PBEsol on HSE06 geometries gives an Al vacancy defect adjacent to N at the O position in α-Al<sub>2</sub>O<sub>3</sub> (space group #167) (charge -1, spin 1/2, about C1 symmetry, nucleus: N with 1 O at 1.42 Å and 2 Al at 2.00 to 2.01 Å, part of the defect and with the most spin) an isotropic ¹⁴N hyperfine coupling a of 30.9 MHz, an axial ¹⁴N hyperfine coupling b (A∥ = a + 2b) of 39.8 MHz, a quadrupole coupling eQVzz/h of ¹⁴N of -6.96 MHz and a net spin on the atom (in its Voronoi cell) of 0.768 electrons. DFT-r2SCAN gives a Zn atom (bonded to 5 O at 1.99 to 2.32 Å) in low-density a-InGaZnO<sub>4</sub> (ρ = 5.53 g/cm³) (pristine structure from quench run 1) (remark: such values missed their lab check; a learned potential made the glass) a quadrupole coupling C_Q of ⁶⁷Zn of 28.1 MHz and a field-gradient asymmetry η of 0.03. optB88-vdW//rev-vdW-DF2 predicts that CH<sub>3</sub>CH<sub>2</sub>CH<sub>2</sub>CH* → CH<sub>3</sub>CH<sub>2</sub>CH<sub>2</sub>C* + H* on Ru(10-11) (remark: the same calculation in rev-vdW-DF2 missed its lab check) has an activation barrier from the adsorbed reactant of 0.22 eV. scalar-relativistic r2SCAN predicts that a pair of neutral Mo and Sn atoms in vacuum (energetically lowest electronic state obtained) has a highest occupied orbital energy (2.4 Å apart) of -4.40 eV.